TPSS predicts that a sheet of TiO2 has a computed smallest direct gap of 2.999 eV.

HSE06@PBE gives GeSi5N8 (I-4) (+3% biaxial strain in the (001) plane, other dimensions held) a computed smallest direct gap of 4.824 eV.

SCAN gives InScAl2N4 (P-42m) a computed smallest direct gap of 2.883 eV.

r2SCAN gives Pb4SSeTe2 (P2/m) a computed smallest direct gap of 0.900 eV.

PBEsol gives Ba2AlTaO6 (P4/mmm) (+5.4% shear strain between [100] and [001]) a computed smallest direct gap of 1.162 eV.

PBE0 gives Ag2HfMoF12 (Cmmm) (-2% uniaxial strain along [010]) (remark: doubtful: the step to a band edge, which was taken from another method's bands, may not hold here) a computed smallest direct gap of 1.387 eV.

mBJ predicts that Si3P4 (P63/m) (at 4 GPa) has a computed smallest direct gap of 0.411 eV.

r2SCAN predicts that TaVSe5 (Pmn21) has a computed smallest direct gap of 0.720 eV.

LDA gives ZrCoBi (F-43m) (-0.75% uniaxial strain along [110]) a computed smallest direct gap of 1.740 eV.

r2SCAN predicts that ZnN4H8Br2 (C2/m) (+1% biaxial strain in the (001) plane) has a computed smallest direct gap of 5.069 eV.

GW (G0W0@PBE) predicts that antiperovskite Li3OCl (+2.25% biaxial strain in the (111) plane) has a computed smallest direct gap of 7.082 eV.

r2SCAN predicts that wurtzite LiCl has a computed smallest direct gap of 6.683 eV. When LiCl (Fm-3m) is measured, the band gap is 9.5 eV (approximate, exciton absorption not clearly separated, optical absorption).

PBEsol predicts that In8SnSiO16 (P-1) (at 6 GPa) has a computed smallest direct gap of 1.190 eV.

HSE06@PBE predicts that tetragonal LaOCl (P4/nmm) (-3% biaxial strain in the (001) plane) has a computed smallest direct gap of 6.119 eV.

HSE06@PBE gives Ga2Al3P2As3 (Imm2) a computed smallest direct gap of 2.005 eV.

HSEsol gives CuGa2Al3O8 (P1) a computed smallest direct gap of 1.912 eV.